Computed values

Sr2Sn4Te5S (C2/m) by LDA (remark: doubtful: the cell and its end members may not have kept one structure) => energy of mixing from SrSn2Te3 and SrSn2S3 in the Immm structure 14.81 meV/atom